Simulation summary

Crystal; Space group; Case; Functional; Result
monoclinic hafnium oxide; No. 14; complex of substitutional lutetium on the hafnium site and substitutional calcium on the hafnium site; HSE06; association energy (positive = bound) for (Ca_{Hf}-Lu_{Hf})^3- from Ca_{Hf}^2- + Lu_{Hf}^1- -0.38 eV
rhombohedral lanthanum aluminate; No. 167; complex of substitutional silicon on the aluminum site and substitutional calcium on the lanthanum site; HSE06; "association energy (positive = bound) for (Ca_{La}-Si_{Al})^1+ from Ca_{La}^0 + Si_{Al}^1+ 0.03 eV; association energy (positive = bound) for (Ca_{La}-Si_{Al})^0 from Ca_{La}^1- + Si_{Al}^1+ 0.15 eV"